Compound & Space group & System & Functional & Remark & Result \\
\hline
Nb$_3$WSeTe$_7$ & No. 8 & - & r2SCAN+rVV10 & - & density of states N(E) averaged over approximately E$_F$ ± 0.4 eV 0.590 states/eV per atom \\
AuSb & No. 166 & $\mathrm{Bi_{Sb}}$ center, on 1 of 14 sublattice sites & GAM & - & density of states N(E) averaged over approximately E$_F$ ± 0.4 eV 0.470 states/eV per atom \\
Zr$_{13}$Re$_2$Te$_{12}$ & No. 1 & closely spaced dopants & TM & - & density of states N(E) averaged over approximately E$_F$ ± 0.4 eV 0.622 states/eV per atom \\
Co$_2$FeAl & No. 225 & $\mathrm{Ge_{Fe}}$ center, on 1 of 8 sublattice sites & DFT-HSE06 & - & density of states N(E) averaged over approximately E$_F$ ± 0.4 eV 0.406 states/eV per atom; spin polarization near the Fermi level -32.30 %; total spin magnetic moment of the cell 39.38 Bohr magnetons; largest local magnetic moment (spin contribution) 3.223 Bohr magnetons \\
PtV$_2$Se$_6$ & No. 12 & neutral vanadium self-interstitial, 27-atom supercell & DFT-r2SCAN & - & density of states N(E) averaged over approximately E$_F$ ± 0.4 eV 0.359 states/eV per atom; spin polarization near the Fermi level 71.39 %; total spin magnetic moment of the cell 11.09 Bohr magnetons; largest local magnetic moment (spin contribution) 1.925 Bohr magnetons \\
Ti5NbC3N3 & P3m1 & neutral Ti-on-Nb antisite, 48-atom cell & DFT-HSE06 & - & density of states N(E) averaged over approximately E$_F$ ± 0.4 eV 0.275 states/eV per atom \\
AgCu$_6$ & No. 139 & $\mathrm{Zn_{Ag}}$ center, on 1 of 5 sublattice sites & DFT-PBEsol & - & density of states N(E) averaged over approximately E$_F$ ± 0.4 eV 0.292 states/eV per atom \\
MoMnIr$_2$ & No. 123 & neutral $\mathrm{Mo_{Mn}}$ center, 32-atom supercell & DFT-PBEsol & - & density of states N(E) averaged over approximately E$_F$ ± 0.4 eV 0.692 states/eV per atom; spin polarization near the Fermi level -5.86 %; total spin magnetic moment of the cell 8.125 Bohr magnetons; largest local magnetic moment (spin contribution) 1.797 Bohr magnetons \\
BaPd$_6$Sb$_4$ & No. 187 & $\mathrm{Cd_{Sb}}$ center (9-fold site), on 1 of 12 sublattice sites & r2SCAN-L & - & density of states N(E) averaged over approximately E$_F$ ± 0.4 eV 0.491 states/eV per atom \\
NiAu$_3$As$_8$ & No. 148 & neutral $\mathrm{V_{As}}$ center (next to 1 As, 2 Au and 1 Ni), 24-atom supercell & rev-vdW-DF2 & - & density of states N(E) averaged over approximately E$_F$ ± 0.4 eV 0.434 states/eV per atom \\
Ta$_3$Al & No. 223 & $\mathrm{Nb_{Ta}}$ center, on 1 of 24 sublattice sites & SCAN+rVV10 & - & density of states N(E) averaged over approximately E$_F$ ± 0.4 eV 1.136 states/eV per atom \\
Hf$_2$Ni$_9$Al & No. 123 & $\mathrm{Au_{Ni}}$ center (site 3 of 4), on 1 of 36 sublattice sites & DFT-r2SCAN & - & density of states N(E) averaged over approximately E$_F$ ± 0.4 eV 0.556 states/eV per atom \\
CrIr$_2$Rh & No. 119 & - & MS1 & - & density of states N(E) averaged over approximately E$_F$ ± 0.4 eV 0.805 states/eV per atom; spin polarization near the Fermi level 19.34 %; largest local magnetic moment (spin contribution) 1.861 Bohr magnetons \\
Ti$_2$TaNbC$_3$ & No. 160 & - & mBEEF & - & density of states N(E) averaged over approximately E$_F$ ± 0.4 eV 0.542 states/eV per atom \\
L21 MnCo$_2$Al & - & - & r2SCAN+rVV10 & - & density of states N(E) averaged over approximately E$_F$ ± 0.4 eV 0.743 states/eV per atom; spin polarization near the Fermi level 23.56 %; largest local magnetic moment (spin contribution) 2.915 Bohr magnetons \\
TiMoS$_2$Te$_2$ & No. 187 & $\mathrm{Al_{Mo}}$ center, on 1 of 4 sublattice sites & DFT-PBEsol & - & density of states N(E) averaged over approximately E$_F$ ± 0.4 eV 0.699 states/eV per atom; total spin magnetic moment of the cell 0.000 Bohr magnetons; largest local magnetic moment (spin contribution) 0.000 Bohr magnetons \\
Sr$_2$YS$_3$ & No. 164 & - & DFT-HSE06 & - & density of states N(E) averaged over approximately E$_F$ ± 0.4 eV 0.226 states/eV per atom \\
Ti2AlC MAX phase & P63/mmc & W substituting for Al, 1 in 8 & optB86b-vdW & - & density of states N(E) averaged over approximately E$_F$ ± 0.4 eV 0.576 states/eV per atom \\
TaRhSi & No. 62 & $\mathrm{Ag_{Rh}}$ center, dopant: Ag, 12.5% & DFT-r2SCAN & - & density of states N(E) averaged over approximately E$_F$ ± 0.4 eV 0.358 states/eV per atom \\
V2CSi & P63/mmc & neutral Si vacancy, 32-atom cell & DFT-r2SCAN & - & density of states N(E) averaged over approximately E$_F$ ± 0.4 eV 0.562 states/eV per atom \\
Fe$_2$TlSe$_2$ & No. 139 & $\mathrm{Cu_{Fe}}$ center, on 1 of 10 sublattice sites & WC & doubtful: the cells may differ in a second way, such as a distortion that only some of them made, so their differences needn't come from the stated change & density of states N(E) averaged over approximately E$_F$ ± 0.4 eV 0.530 states/eV per atom; spin polarization near the Fermi level -38.40 % \\
Ti$_3$Co$_2$Al$_3$ & No. 189 & neutral $\mathrm{Ti_{Co}}$ center, 24-atom supercell & WC & - & density of states N(E) averaged over approximately E$_F$ ± 0.4 eV 0.800 states/eV per atom \\
La2Pt3AgSn4 & P-4m2 & Ge substituting for Sn (site 2 of 3), 1 in 16 & optB88-vdW & - & density of states N(E) averaged over approximately E$_F$ ± 0.4 eV 0.453 states/eV per atom \\
Hf$_2$AlN MAX phase & - & neutral $\mathrm{Al_{Hf}}$ center, 32-atom supercell & DFT-PBEsol & - & density of states N(E) averaged over approximately E$_F$ ± 0.4 eV 0.332 states/eV per atom \\
yuanjiangite (AuSn) & - & $\mathrm{Li_{Au}}$ center, on 1 of 16 sublattice sites & DFT-r2SCAN & doubtful & density of states N(E) averaged over approximately E$_F$ ± 0.4 eV 0.308 states/eV per atom \\
Mg$_5$CuZn$_4$ & No. 123 & neutral $\mathrm{Zn_{Mg}}$ center (site 3 of 3), 40-atom supercell & DFT-r2SCAN & - & density of states N(E) averaged over approximately E$_F$ ± 0.4 eV 0.275 states/eV per atom \\
BaSrZnAl & No. 160 & $\mathrm{La_{Sr}}$ center, on 1 of 7 sublattice sites & r2SCAN+SOC & - & density of states N(E) averaged over approximately E$_F$ ± 0.4 eV 0.909 states/eV per atom \\
HfGa2-type TiAl$_2$ & - & - & DFT-HSE06 & - & density of states N(E) averaged over approximately E$_F$ ± 0.4 eV 0.323 states/eV per atom \\
TiTa$_5$Al$_2$C$_4$ & No. 156 & $\mathrm{Hf_{Ti}}$ center, on 1 of 4 sublattice sites & r2SCAN+SOC & - & density of states N(E) averaged over approximately E$_F$ ± 0.4 eV 0.274 states/eV per atom \\
SrPdZnGa & No. 160 & neutral $\mathrm{V_{Pd}}$ center, 32-atom supercell & vdW-DF2 & - & density of states N(E) averaged over approximately E$_F$ ± 0.4 eV 0.514 states/eV per atom \\
Ti5B6 & Cmmm & - & DFT-PBEsol & doubtful: the average over energy may be far from the value at the Fermi level itself, and can even change the other way & density of states N(E) averaged over approximately E$_F$ ± 0.4 eV 0.481 states/eV per atom \\
CoNiB & No. 43 & $\mathrm{Al_{Co}}$ center, on 1 of 8 sublattice sites & HSE03 & - & density of states N(E) averaged over approximately E$_F$ ± 0.4 eV 0.410 states/eV per atom \\